Crystal & Symmetry & System & Functional & Result \\
\hline
cubic CsKHfMoN$_4$ & P2$_1$3 & temperature: 300 & r2SCAN & r2SCAN BTE lattice thermal conductivity along c at 300 K 1.12 W m⁻¹ K⁻¹ \\
hexagonal TaAlB$_4$ & P6/mmm & - & r2SCAN & v$_F$ (rms) 8.53 10⁵ m/s \\
rhombohedral Zn$_3$InAlO$_6$ & R3m & - & r2SCAN & proportion of the positive part of the thermal expansion coefficient α at 300 K cancelled by phonons with Grüneisen parameter γ < 0, from the r2SCAN functional 11 %; mean linear thermal expansion coefficient at 300 K within the full quasi-harmonic approximation (r2SCAN) 5.3 ppm/°C \\
cubic LiBa$_2$Bi & Fm$\bar{3}$m & - & r2SCAN+rVV10 & shear modulus 13 GPa; Young modulus 34 GPa \\
Ag3NbSe4 & P-43m & - & r2SCAN+rVV10 & mass density 5.29 g/cm^3; energy relative to the most stable decomposition products 23 meV per atom; cohesive energy 3.82 eV per atom \\
Pt4Ge3Sb2Te3 & P1 & - & r2SCAN+rVV10 & shear modulus 73 GPa; Young modulus 182 GPa \\
tetragonal tungsten phosphide & P4$_2$mc & - & r2SCAN & ΔE$_f$ -0.41 eV per atom \\
cubic LiNiBeSi & F$\bar{4}$3m & - & r2SCAN+rVV10 & calculated band gap 0.00 eV \\